First-principles data

When Mo-doped Zn₂SnO₄ (P₄₁₂₂) with 6.25% of the Sn sites substituted (7.7×10²⁰ cm⁻³) (periodic array of neutral dopants, at the undoped r2SCAN lattice, no spin-orbit coupling) is calculated with TASK on r²SCAN geometries (remark: not checked against measurements), the mean energy of the minority-spin Mo d level in the conduction band above the valence band edge is 4.56 eV, the minimum energy of the minority-spin Mo d band within the conduction band, measured from the valence-band edge is 4.08 eV, the top of the minority-spin Mo d level in the conduction band above the valence band edge is 4.85 eV, the minority-spin Mo d-level occupancy in the CB is 0.0 % and the Mo-projected weight of the minority-spin Mo d level within the conduction band is 73 %. When a surface Hf atom (bonded to 6 O, and to Cl of the adsorbate; 1.3 Å below the adsorbate-free surface's top heavy atom; one of 3 alike) beside the adsorbed product of the step TiCl3* → TiCl2* + Cl* (earlier: TiCl4 dissociates at its bond to Cl) on clean (-111)-oriented monoclinic HfO₂ surface (coverage 0.76 per nm²) is calculated with r²SCAN ΔSCF on r²SCAN+rVV10 geometries (remark: its lab check passed, but had no case like this; its calibration, in a metal, may not carry over; the product may have lower forms; less sure for a transition metal in a compound), the Hf 4f7/2 core-level binding energy (CLBE, from the surface's pre-adsorption vacuum level, aligned to one measured peak) is 21.85 eV. We ran HSE on Fe incorporated on the Ga sublattice in β-Ga₂O₃ (charge -1, spin 2, on the Ga site with 6 O at a mean 2.00 Å, about Cs symmetry, nucleus: Fe with 6 O at 2.01 to 2.22 Å, part of the defect and with the most spin) (remark: transition-metal guests' couplings missed their lab check; the orbital term is left out, and may be large) and found that its principal value of A(⁵⁷Fe) closest to zero is -10.2 MHz, its principal component of the ⁵⁷Fe hyperfine tensor (second largest in magnitude) is -24.9 MHz, its largest-magnitude principal value of the ⁵⁷Fe hyperfine tensor is -29.8 MHz and its core polarisation contribution to the ⁵⁷Fe Fermi contact coupling is -31.3 MHz. We ran DFT-LDA on sphalerite-type AlN with 4.17% Zn occupancy of the cation sites and 4.17% O occupancy of the anion sites (stress-free, one quasi-random Al46Zn2N46O2 cell) (remark: not checked against measurements) and found that its total energy difference with respect to the wurtzite phase is 40.6 meV per formula unit. We ran r²SCAN+rVV10 on a supported Fe_3 cluster on bare GaAs(110) (lowest heaped or upright form) (remark: an atom lies within the surface) and found that its d_min(Fe-Fe) in the cluster is 2.28 Å, its minimum distance to surface Ga atoms is 2.42 Å, its Q_Bader of the cluster is 1.07 e, its Hirshfeld net spin population N↑ − N↓ of the cluster is 9.1 μ_B and its cluster adhesion energy referenced to the unrelaxed gas-phase cluster in its supported shape (positive means bound) is 5.39 eV. We ran optB88-vdW//rev-vdW-DF2 on the surface reaction MoO₂I₂_ads → MoOI₂_ads + O_ads on Mo(110) with 5.3 × 10¹⁴ cm⁻² of preadsorbed I (1.12 nm² cell) (remark: the same calculation in rev-vdW-DF2 missed its lab check on clean surfaces' barriers; the barrier may be too high, as the path starts above the reactants' lowest state; the layer rearranges into a higher form than its reference, and a lower one may exist) and found that its TS energy vs. gas-phase reactant is -2.09 eV and its change in transition-state energy from the clean surface, with both energies relative to the gas is 3.66 eV. We ran HSE06 on r²SCAN geometries on an In atom (bonded to 5 O; 3.25 Å from the defect) at an O vacancy holding one H (charge +1; as H on metal; the missing O was bonded to 3 In; nearest metals In at 2.0 Å, In at 2.5 Å, In at 3.2 Å, In at 3.3 Å and Ga at 3.5 Å) in amorphous multicomponent oxide with In, Ga and Zn cations in a mole ratio of 3:2:1 (remark: such values missed their lab check, which had only other elements; a learned potential made the glass) and found that its ¹¹⁵In quadrupole coupling C_Q (eQV_zz/h) is 381 MHz. We ran ωB97M(2) with measured sublimation enthalpies on the reaction Rh(EtCp)(chd)(g) + 13 HCOOH(g) → Rh(s) + 26 CO(g) + 43/2 H2(g) (chd: 1,3-cyclohexadiene) (remark: the same calculation in ωB97M-V missed its lab check) and found that its reaction enthalpy at 298 K is 20.02 eV. We ran optB88-vdW//rev-vdW-DF2 on Al(C₂H₅)₃* → Al(C₂H₅)₂* + C₂H₅* on iPr-amd-precovered (1.2 nm⁻²) Al/Ni-terminated NiAl(110) (1.64 nm² cell, iPr-amd: N,N'-diisopropylacetamidinate) (remark: the same calculation in rev-vdW-DF2 missed its lab check on clean surfaces' barriers; an earlier saddle may be higher; the clean surface's cell may differ in width) and found that its change in transition-state energy from the clean surface, with both energies relative to the gas is 0.60 eV. When cleavage fracture on a (001) plane decorated with Ge_Si substitutional defects in tetragonal MoSi₂ (I4/mmm) (C11b structure, 2.44 Ge per nm² or 1 per 4 primitive cells of the plane, neutral cell, cut between atomic planes 1.33 Å apart, with Si outermost on both sides, with Ge on the relaxed surface after cleaving) is calculated with r²SCAN, the work function (of the face with Ge) is 4.60 eV. When Mg incorporated on the Al sublattice in monoclinic ordered Sc₀.₁₂₅Al₀.₈₇₅N (Cm) (an ordered alloy, on the 2a site with 4 N neighbours at a mean 1.91 Å) is calculated with HSE (remark: this charge state isn't settled), the distance between Mg and its nearest neighbor N in the +1 charge state is 1.98 Å and the magnitude of the Mg displacement from its lattice site for defect charge +1 is 0.12 Å. When a surface O atom (bonded to Ti, and to Ti of the adsorbate; 0.1 Å below the adsorbate-free surface's top heavy atom; one of 2 alike) beside the adsorbed product of the step O-H* + O-Ti(NEt2)3* → (O)2Ti(NEt2)2* + HNEt2 (earlier: Ti(NEt2)4 binds at O-H and loses NEt2 as HNEt2) on hydroxylated anatase TiO₂(001) slab with 4.7 terminally bound OH per nm² of surface (coverage 0.78 per nm²) is calculated with HSE06 ΔSCF on r²SCAN+rVV10 geometries (remark: its lab check passed, but had no case like this; the real surface's full reconstruction is left out; the product may have lower forms), the O 1s core-level binding energy (CLBE, from the surface's pre-adsorption vacuum level, aligned to one measured peak) is 535.72 eV and the ΔBE(O 1s) vs. the substrate peak is -0.04 eV.